Calculated properties

With ωB97X-D3(BJ), we obtain for the gas-phase conversion of Ta(CH3O)5 to Ta(CH3O)4Cl via protonolysis by HCl with release of CH3OH a Ta-Cl distance (new bond in the first product) of 2.39 Å, a Ta-Cl Mayer bond order (new bond in the first product) of 0.93, a Hirshfeld charge on the Ta in the first product of 0.82 e, a H-O distance (new bond in the second product) of 0.96 Å and a H-O Mayer bond order (new bond in the second product) of 0.98.

With rev-vdW-DF2//r2SCAN+rVV10, we obtain for the removal of one surface atom as SiF2(g) on Si(111), with one F on each top Si atom, after adsorbing 6.9 F per nm² (1.15 nm² cell) (remark: not checked against measurements; a rebuilt layer, which a real surface needn't reach; an upper bound) a removal energy (at the easiest site found, with any ligands taken from the surface) of 1.74 eV.

Calculations on layered hexagonal (held flat) AlN with Mg on 25% of the cation sites and Sn on 25% of the cation sites (stress-free, one quasi-random Al24Mg12Sn12N48 cell) with HSE06 on r2SCAN+rVV10 geometries (remark: not checked against measurements) yield an energy relative to the wurtzite phase of 208.4 meV per formula unit.

With DFT-r2SCAN, we obtain for an O atom (bonded to 1 Ga and 3 Zn; 3.86 Å from the defect) at an O vacancy (charge +2; the missing O was bonded to 3 Ga; nearest metals Ga at 2.5 Å, Ga at 3.3 Å, Zn at 3.3 Å, Zn at 3.4 Å and Ga at 3.5 Å) in amorphous oxide of Ga and Zn in the atomic ratio 2:1 (remark: not checked against measurements; a learned potential made the glass; includes a lasting rearrangement of the glass; without the cell's charged background, about 0.2 eV higher per unit of positive charge; with the core hole its sign may differ) an initial-state O 1s binding-energy shift (relative to its element's mean in the defect-free film) of 0.52 eV and an initial-state O 1s binding-energy shift (relative to the same atom without the defect) of 0.18 eV.

With rev-vdW-DF2//r2SCAN+rVV10, we obtain for the reaction Cr* + 3 F* + 2 Hhfac(g) → Cr vacancy + CrF(hfac)2(g) + 2 HF(g) at a top Cr atom (originally bonded to 5 F) on fivefold-coordinated site on CrF3(01-12) (1.27 nm² cell) (remark: r2SCAN+rVV10 missed its lab check on which materials etch; includes a rearrangement of the surface; its electronic state is in doubt) an overall reaction energy per atom removed of 3.62 eV.

Calculations on TaF5 adsorbed on the Si-terminated TaSi2(10-12) surface pre-covered by 6.5 I nm⁻² (1.53 nm² cell) with optB88-vdW//rev-vdW-DF2 (remark: the same calculation in rev-vdW-DF2 missed its lab check on clean surfaces; the surface itself rearranges; an adsorbed state may be short-lived; the search may have missed a lower arrangement of the layer) yield an adsorption energy (negative if bound) of -0.60 eV.

With DFT-HSE06, we obtain for N replacing O, plus added H, near the interface of an amorphous Al2O3 layer on amorphous InGaZn4O7 (0.3 Å into the amorphous Al2O3 from interface 1) (remark: one site in one model; a metastable level; this method missed its lab check) a transition level above valence band of amorphous InGaZn4O7 (-1/-2) of 2.08 eV.

Calculations on Mg on Ga's site next to interstitial Ga in beta-Ga2O3 in C2/m (charge +1, spin 1/2, on the Ga site with 6 O at a mean 2.00 Å, about C1 symmetry, nucleus: Ga with 4 O at 1.82 to 2.21 Å and 1 Ga at 2.48 Å, part of the defect and with the most spin) with r2SCAN on HSE06 geometries (remark: this charge is never the stable one; the isotropic part lacks core polarization; in a test radical the isotropic part was over 25% off the all-electron value) yield an isotropic ⁶⁹Ga hyperfine coupling a of 2234 MHz and an axial ⁶⁹Ga hyperfine coupling b (A∥ = a + 2b) of 71.3 MHz.

Calculations on Mo at the Σ3 (112)[1-10] symmetric tilt grain boundary in fcc Ir (substituting for Ir, 5.52 solute atoms per nm²) with LAK + Landauer transport (remark: the same calculation in r2SCAN missed its lab check on pure metals' clean boundaries; the solute hardly binds there; the solute's site lies off the boundary plane; may not be converged) yield a specific resistance added to the clean boundary's of 0.233 fΩ m², a specific resistance of 0.836 fΩ m², a mean electron reflection probability of 62.2 % and a Landauer conductance per area of 0.7438 ×10¹⁵ S/m².

With ωB97M-V/C-PCM//B3LYP-D4 with no outer waters and a literature proton hydration energy, we obtain for the protolytic equilibrium [Sc(C6H5O7)(H2O)4] ⇌ [Sc(C6H5O7)(OH)(H2O)3]⁻ + H⁺ in aqueous medium (ligand, in any protonation state: citrate) (remark: the same calculation in ωB97M-V/SMD missed its lab check) a pKa at 25 °C of 6.8.

With LAK on r2SCAN geometries, we obtain for an O atom (bonded to 1 In and 3 Zn; 3.92 Å from the defect) at an O vacancy holding two H (charge +2; as one H on metal and a hydroxyl; the missing O was bonded to 4 Zn; nearest metals Zn at 1.9 Å, Zn at 1.9 Å, Zn at 2.0 Å, Zn at 2.0 Å and Ga at 3.6 Å) in amorphous mixed oxide of indium, gallium and zinc in the atomic proportions 5:1:6 (remark: such values missed their lab check; a learned potential made the glass) a quadrupole coupling C_Q of ¹⁷O of -2.05 MHz.

Calculations on an O atom (neighbours In at 2.05 Å (which has 6 O), In at 2.07 Å (6 O), In at 2.29 Å (5 O), In at 2.50 Å (4 O); 3.19 Å from the defect) at an O vacancy holding one H (charge -1; as H on metal; the missing O was bonded to 2 In and 2 Zn; nearest metals In at 1.4 Å, In at 2.3 Å, Zn at 2.4 Å, Zn at 3.1 Å and Zn at 3.1 Å) in amorphous mixed oxide of indium, gallium and zinc in the atomic proportions 2:1:3 with r2SCAN ΔSCF (remark: not checked against measurements; a learned potential made the glass; it may ionize in a larger cell; metals trap two of the electrons, and in HSE06 such forms are almost never as stable as charge +1; without the cell's charged background, about 0.2 eV higher per unit of positive charge) yield a core-level O 1s binding-energy shift (relative to its element's mean in the defect-free film) of -0.71 eV.